Ag2CdSnTe3S (space group Cm)
functional: HSE06 + spin-orbit coupling
undoped carriers of each sign (300 K): 4.7e+13 per cm³
undoped carriers of each sign (600 K): 4.1e+16 per cm³
undoped carriers of each sign (900 K): 6.3e+17 per cm³